{"formula": "IrSi2", "sg": "Fm-3m", "xc": "SevenNet-0 (machine-learned potential)", "average volume per atom [Å³/atom]": 15.6}